r2SCAN run on Ag2Ga6In (C2/m) finished: volume-normalized absorption cross section of a small nanosphere in water (400–700 nm) = 6.1 μm²/μm³, volume-normalized absorption cross section of a small nanosphere in water (700–1350 nm) = 2.1 μm²/μm³